DFT results

Formula  Symmetry  System  Functional  Remark  Result
NpB6  P4/mmm  neutral point defect V(B) (site 2 of 2), 28-atom cell, B-rich  r2SCAN  doubtful: it includes the strain energy of another functional's geometry  defect formation enthalpy ΔH_f 2.61 eV
Hf4GeC2Bi  P-6m2  neutral point defect N(i), 32-atom cell, from the pure elements  r2SCAN+SOC  doubtful: it includes the strain energy of another functional's geometry  defect formation enthalpy ΔH_f -0.74 eV
In3RhIr2Mg3  P-62m  neutral point defect In(Ir), 27-atom cell  PBEsol  -  electronic DOS in a window of about ±0.4 eV centered on the Fermi energy 0.450 states/eV per atom
SrCaMg4Ag8  P4/mmm  -  MS-B86bl  -  volume per atom 21.1 Å^3/atom
SrBa2S3  P-3m1  point defect Y(Ba), 1 in 18  PBEsol  doubtful  energy of substitution 0.27 eV
Ca3SiO  Imma  point defect Cr(Ca) (11-fold site), 1 in 18  HSE06  -  energy of substitution 2.00 eV
(0001)-oriented Sn4Ni3 surface  R-3m  8.7 Å film  optB86b-vdW  doubtful: it includes the strain energy of another functional's geometry  surface formation energy 0.94 J m-2
InZn2Mg5  Fmmm  neutral point defect O(i), 32-atom cell, from the pure elements  LDA  doubtful: it includes the strain energy of another functional's geometry  defect formation enthalpy ΔH_f -4.33 eV